compound & symmetry & method & remark & result \\
\hline
GaPtV$_{2}$ & P4/mmm & MACE-MPA-0 (machine-learned potential) & - & single-crystal elastic constant C44 96.95 GPa; Poisson's ratio ν$_{H}$ in the Hill approximation 0.338 \\
Nb$_{2}$V & I4/mmm & PET-OMAD-S (machine-learned potential) & - & single-crystal elastic constant C44 6.20 GPa; Poisson's ratio ν$_{H}$ in the Hill approximation 0.452 \\
TiMoGe & I4/mmm & MACE-MPA-0 (machine-learned potential) & doubtful: the cell is unstable against strain in DFT & single-crystal elastic constant C44 76.79 GPa; Poisson's ratio ν$_{H}$ in the Hill approximation 0.379 \\
AlZnMg & P$\bar{6}$2m & PET-OMAD-S (machine-learned potential) & - & single-crystal elastic constant C44 30.59 GPa; Poisson's ratio ν$_{H}$ in the Hill approximation 0.311; polycrystalline P-wave velocity 5.122 km s⁻¹; v$_{t}$ (polycrystal) 2.684 km s⁻¹; Debye temperature from elastic wave velocities 344.3 K \\
RbAlC2O6 & R-3 & SevenNet-0 (machine-learned potential) & - & single-crystal elastic constant C44 13.09 GPa; Poisson's ratio ν$_{H}$ in the Hill approximation 0.249; polycrystalline P-wave velocity 5.231 km s⁻¹; v$_{t}$ (polycrystal) 3.023 km s⁻¹; Debye temperature from elastic wave velocities 427.3 K \\
La2YLuO6 & P-6m2 & SevenNet-l3i5+D3(BJ) (machine-learned potential) & - & single-crystal elastic constant C44 27.46 GPa; highest phonon frequency at q = 0 for the cell used in the calculation 638.0 1/cm; Poisson's ratio ν$_{H}$ in the Hill approximation 0.344; polycrystalline P-wave velocity 5.236 km s⁻¹; v$_{t}$ (polycrystal) 2.553 km s⁻¹; Debye temperature from elastic wave velocities 314.8 K \\
Al$_{4}$InN$_{2}$P$_{3}$ & R3m & LDA & - & single-crystal elastic constant C44 43.09 GPa; Poisson's ratio ν$_{H}$ in the Hill approximation 0.300; empirically estimated Vickers hardness 7.372 GPa; polycrystalline P-wave velocity 7.095 km s⁻¹; v$_{t}$ (polycrystal) 3.789 km s⁻¹; Debye temperature from elastic wave velocities 492.2 K \\
MgCdHgS3 & P3m1 & PET-OMat-S (machine-learned potential) & - & single-crystal elastic constant C44 15.00 GPa; Poisson's ratio ν$_{H}$ in the Hill approximation 0.353; polycrystalline P-wave velocity 3.997 km s⁻¹; v$_{t}$ (polycrystal) 1.903 km s⁻¹; Debye temperature from elastic wave velocities 216.9 K \\